Calculated properties

According to r2SCAN+rVV10, one Pt adatom on the W(110) surface biaxially compressed by 3% has an adatom–W bond length (shortest) at the lowest-barrier diffusion transition state of 2.47 Å, a vertical distance above the clean surface's outermost atom at the saddle of the minimum-barrier hop of 2.06 Å, a Bader charge at the transition state for the most favourable hop of -0.72 e and an adatom spin moment magnitude (Hirshfeld) at the lowest-barrier hopping saddle point of 0.00 μB.